Calculated properties

At the HSE06 level, a substitutional silicon impurity at the gallium site adjacent to a substitutional silicon impurity at the gallium site in zinc-blende gallium monophosphide (charge +1, spin 1/2, about C2v symmetry, nucleus: P with 1 Si at 2.27 Å and 3 Ga at 2.37 to 2.39 Å, 2.27 Å from the atom with the most spin, mean of 2 alike) (remark: the isotropic part lacks core polarization) shows an eigenvalue of A(³¹P) closest to zero of 236 MHz, a ³¹P principal hyperfine coupling constant (intermediate in magnitude) of 245 MHz and a ³¹P A-tensor principal component of greatest magnitude of 284 MHz.

According to HSE06, a substitutional chlorine impurity at the carbon site adjacent to a substitutional phosphorus impurity at the silicon site in 4H-carborundum (4H polytype, charge -1, spin 1/2, on the hexagonal site of C and the quasi-cubic site of Si, about C1 symmetry, nucleus: P with 3 C at 1.80 to 1.81 Å and 3 Si at 2.47 to 2.48 Å, part of the defect, 4.19 Å from the atom with the most spin) (remark: rough, as it's sensitive to the k-mesh; the isotropic part lacks core polarization) has an eigenvalue of A(³¹P) closest to zero of 0.01 MHz, a ³¹P principal hyperfine coupling constant (intermediate in magnitude) of -0.38 MHz and a ³¹P A-tensor principal component of greatest magnitude of 4.70 MHz.